DFT results

When magnesium arsenide (Mg3As2) (P-3m1) (cell parameters taken from Mg3P2) is calculated with WC, the theoretical minimum direct energy gap is 1.370 eV. Experimentally, unstrained Mg3As2 (cubic, Ia-3) has a band gap of 2.6 eV.